First-principles data

With r2SCAN+rVV10, we obtain for Tl2Zr4Te5(0001) surface in P3m1 (alternative termination) a surface energy of 0.5 J/m².

With r²SCAN, we obtain for Ac3AlO6(221) surface in Cmc2_1 (remark: may be polar) a surface energy of 1.0 J/m².

With r²SCAN, we obtain for Zr2CO(102) surface in I4_1/amd a surface energy of 2.0 J/m².

Calculations on PdPtInPb(151) surface in Cmcm with r²SCAN yield a surface energy of 0.8 J/m².

Calculations on manganese monogermanide(210) surface in P2_13 with r²SCAN yield a surface energy of 1.0 J/m².

With r2SCAN+rVV10, we obtain for K3Al5Te8(130) surface in C2 a surface energy of 0.4 J/m².

With r2SCAN+rVV10, we obtain for MgIn2SnAs4(102) surface in I-42m a surface energy of 0.7 J/m².

With r²SCAN, we obtain for CaReB4(121) surface in Pbam (remark: may be polar) a surface energy of 2.5 J/m².

Calculations on the (112) surface of Ti2CuAuSi2 in Immm with r²SCAN yield a surface energy of 1.4 J/m².

With r²SCAN, we obtain for MgMnO3(60-1) surface in C2/m (remark: may be polar) a surface energy of 1.2 J/m².

With r²SCAN, we obtain for LaYI2Cl4(001) surface in Amm2 a surface energy of 0.0 J/m².

With r²SCAN, we obtain for Zr2GaSi3(106) surface in Amm2 a surface energy of 1.5 J/m².

With r2SCAN+rVV10, we obtain for NiB36N36(001) surface in C2/m (NM calculation) a surface energy of 0.2 J/m².

With r2SCAN+rVV10, we obtain for the (110) surface of Be2AlSbTe2 in Cc a surface energy of 0.7 J/m².

Calculations on Pd7Se2(012) surface in P2_1/c with r²SCAN yield a surface energy of 0.9 J/m².

With r²SCAN, we obtain for Gd3ScO6(110) surface in Cmc2_1 a surface energy of 1.0 J/m².

With r²SCAN, we obtain for BaSiSe3(011) surface in Pnma (remark: may be polar) a surface energy of 0.5 J/m².

Calculations on IrSiAsP(010) surface in P2_1/c with r²SCAN yield a surface energy of 1.4 J/m².

Calculations on Ba2PdGeO6(110) surface in Fm-3m with r2SCAN+rVV10 yield a surface energy of 1.2 J/m².

Calculations on the (100) surface of Ti3Sn8TaO16 in C222 with r2SCAN+U yield a surface energy of 0.2 J/m².

Calculations on PbLa7GaAl7O24(211) surface in P1 with r²SCAN yield a surface energy of 1.5 J/m².

Calculations on Sr2P7Br(100) surface in P2_13 with r²SCAN yield a surface energy of 0.3 J/m².

Calculations on the (10-11) surface of Cs2InGaF6 in R3 with r2SCAN+rVV10 (remark: perhaps lowered by a distortion) yield a surface energy of 0.3 J/m².

Calculations on ScFeCo(110) surface in Imma with r²SCAN yield a surface energy of 2.2 J/m².

With r²SCAN, we obtain for Ca5ZnO6(131) surface in C2/m a surface energy of 0.7 J/m².

With r2SCAN+rVV10, we obtain for InAsS4(211) surface in I-4 a surface energy of 0.4 J/m².

With r²SCAN, we obtain for the (110) surface of Mn2In2O7 in Fd-3m (remark: may be polar) a surface energy of 1.6 J/m².

Calculations on BaPbTe2(10-17) surface in R-3m with r²SCAN yield a surface energy of 0.3 J/m².

With r²SCAN, we obtain for Fe2CoSn3(001) surface in Cmmm a surface energy of 0.9 J/m².

Calculations on CsCl-type HfPd(110) surface with r²SCAN yield a surface energy of 1.5 J/m².

With r²SCAN, we obtain for LiBe2BO4(120) surface in Pnma a surface energy of 1.1 J/m².

With r²SCAN, we obtain for the (130) surface of Ag2Te2O7 in Imma a surface energy of 0.9 J/m².